According to PBEsol, Au2Br5ClCs2 [No. 42] has a theoretical minimum direct energy gap of 0.792 eV.
According to GW (G0W0@PBE), N2OTi2 [No. 36] (-4.5% uniaxial strain along [100]) has a theoretical minimum direct energy gap of 3.451 eV.
According to rSCAN, a sheet of InSe (indium selenide) (+4% uniaxial strain along a shortest lattice vector) has a theoretical minimum direct energy gap of 2.169 eV.
According to PBE, Hg3Mg3SSe5 [No. 8] (+1.5% biaxial strain in the (001) plane) has a theoretical minimum direct energy gap of 0.257 eV.